Simulation summary

BaRu₂O₈ (C2/m) was studied in DFT-r2SCAN, where its mean on site force constant (Ba) equals 50 N/m, its mean on site force constant (Ru) equals 890 N/m and its mean on site force constant (O) equals 232 N/m. Within r2SCAN+rVV10, empressite (AgTe) (remark: has imaginary modes; without LO-TO splitting) is found to have a top optical phonon of 154 cm⁻¹. Fe₃GaGe₂ (P6/mmm) was studied in DFT-r2SCAN, where its rms displacement at 298 K (Fe, c) equals 0.066 Å, its rms displacement at 298 K (Fe, perpendicular to c) equals 0.061 Å, its rms displacement at 298 K (Ga, c) equals 0.104 Å, its rms displacement at 298 K (Ga, perpendicular to c) equals 0.067 Å, its rms displacement at 298 K (Ge, c) equals 0.060 Å and its rms displacement at 298 K (Ge, perpendicular to c) equals 0.085 Å. disodium pentasulfide (Na₂S₅) (Pnma) was studied in DFT-r2SCAN, where its rms displacement at 298 K (Na, a) equals 0.172 Å, its rms displacement at 298 K (Na, b) equals 0.158 Å, its rms displacement at 298 K (Na, c) equals 0.169 Å, its rms displacement at 298 K (S, a) equals 0.153 Å, its rms displacement at 298 K (S, b) equals 0.144 Å and its rms displacement at 298 K (S, c) equals 0.153 Å.